Simulation summary

- wurtzite GaN co-doped with Ca (8.33% of cation sites) and Ge (8.33% of cation sites), stress-free, one quasi-random Ga40Ca4Ge4N48 cell, uniform polarization reversal through the layered hexagonal structure: LDA (remark: the same calculation in r2SCAN+rVV10 missed its lab check; real films switch at far lower fields) intrinsic coercive field from the path's steepest slope (forward) 40.2 MV/cm, intrinsic coercive field from the path's steepest slope (backward) 39.8 MV/cm
- low-density a-InGaZnO4 model with ρ = 4.75 g·cm⁻³, O atom (bonded to 1 In, 1 Ga and 1 Zn; 3.17 Å from the defect) at an O vacancy holding two H (charge 0; as two H on metals; the missing O was bonded to 2 In, 1 Ga and 1 Zn; nearest metals In at 2.0 Å, Ga at 2.3 Å, In at 2.5 Å, Zn at 2.5 Å and Zn at 3.4 Å): r2SCAN (remark: not checked against measurements; a learned potential made the glass; with the core hole its sign may differ) initial-state O 1s binding-energy shift (relative to its element's mean in the defect-free film) 0.26 eV, initial-state O 1s binding-energy shift (relative to the same atom without the defect) 0.01 eV
- bare Ru(0001), reaction Ru(cymene)(chd) → C16H21Ru* + H* (by C-H scission; Ru(cymene)(chd) = (1,3-cyclohexadiene)(p-cymene)ruthenium) at a full inhibitor layer of acetylacetone (enol) (bound by Hacac → C5H7O2* + ½ H2; 2.5 per nm²), 1.57 nm² cell, gas at 10 Pa: transition-state theory on rev-vdW-DF2//r2SCAN+rVV10 (remark: not checked against measurements; the inhibitors move aside, over an unknown barrier; with estimated vibrations) Arrhenius activation energy of the reaction from the adsorbed state (250 °C) 1.78 eV, log10 of the rate constant of the reaction from the adsorbed state in s⁻¹ (250 °C) -4.8, log10 of the reaction probability per collision (250 °C) -16.2
- diamond-cubic Ge (Fd-3m), vanadium (V, which isn't a vacancy) on Ge's site, with the pure elements as reservoirs: rev-vdW-DF2 with HSE06 band edges (remark: an unsure finite-size correction; not checked against measurements) formation energy with Fermi level in mid gap 1.94 eV, most stable charge with Fermi level in mid gap -1 e
- germanium-doped Hf0.5Zr0.5O2 in the polar Pca2_1 phase, Ge on 6.25% of cation sites, (001) film at -2% biaxial strain, one quasi-random Hf15Zr15Ge2O64 cell, single domain, axis 1 the long one and 3 along the polarization as counted from fluorite: r2SCAN+rVV10 (remark: not checked against measurements) elastic constant C11 414 GPa, elastic constant C22 400 GPa, elastic constant C33 421 GPa, elastic constant C23 150 GPa, elastic constant C13 125 GPa, elastic constant C12 179 GPa
- 3C-SiC (F-43m), vanadium at the C position: HSE06 (remark: less sure for a partly filled d or f shell; this method missed its lab check) transition level above valence band (+3/+2) 0.66 eV, transition level below conduction band (+3/+2) 1.56 eV, transition level above valence band (+2/+1) 1.25 eV, transition level below conduction band (+2/+1) 0.98 eV, transition level above valence band (+1/0) 1.79 eV, transition level below conduction band (+1/0) 0.43 eV
- β-Ga2O3 (C2/m), Cr on Ga's site, on the Ga site with 4 O neighbours at a mean 1.84 Å, net spin 0 μB at charge +3 and 1 μB at charge +2: DD-r2SCAN transition level above valence band (+3/+2) 0.69 eV, transition level below conduction band (+3/+2) 4.85 eV
- wurtzite GaN co-doped with Ca (8.33% of cation sites) and Zr (8.33% of cation sites), (0001) film at 0% biaxial strain, one quasi-random Ga40Ca4Zr4N48 cell, single domain: r2SCAN (remark: not checked against measurements) piezoelectric constant e33 1.07 C/m², piezoelectric constant e31 -0.44 C/m², piezoelectric constant e15 -0.30 C/m², piezoelectric constant e31,f of a clamped film -0.82 C/m²
- P42/nmc tetragonal HfO2, In on 6.25% of cation sites, compensating O vacancies on 1.56% of O sites, clamped to the polar phase's (111) plane at -2% biaxial strain, in its own lowest orientation, one quasi-random Hf30In2O63 cell: r2SCAN+rVV10 (remark: the tetragonal cell is distorted, and is tetragonal only on average) density 10.031 g/cm³, effective polar phonon frequency 290 cm-1
- gas-phase reaction CoCp2 → Co + [CH]1[CH][CH][CH]([CH]2[CH][CH][CH][CH]2)[CH]1: r2SCAN+rVV10//PBE0-D3(BJ) (remark: not checked against measurements; a ground state's spin is unsure) reaction enthalpy at 298 K 495.5 kJ/mol
- bond scission in a free AsH2(NCO) molecule to form AsH2 and NCO: PBE0-D3(BJ)//ωB97X-D3(BJ) (remark: not checked against measurements) bond dissociation energy at 0 K 3.17 eV
- β-Si3N4(0001) with 6.0 OH and 6.0 NH per nm², carrying the product of O-H* + MoO2(acac)2 → O-MoO2(acac)* + Hacac, reaction MoO2(acac)* + H2 → MoHO2* + Hacac, 1.50 nm² cell, gas at 10 Pa: transition-state theory on ωB97M-V//r2SCAN+rVV10 (remark: not checked against measurements; the slab has a lower form) log10 of the net rate per site in s⁻¹, ignoring competing reactions (150 °C) -14.4, log10 of the net rate per site in s⁻¹, ignoring competing reactions (250 °C) -11.2, log10 of the net rate per site in s⁻¹, ignoring competing reactions (350 °C) -9.0, log10 of the net rate per site in s⁻¹, ignoring competing reactions (450 °C) -7.4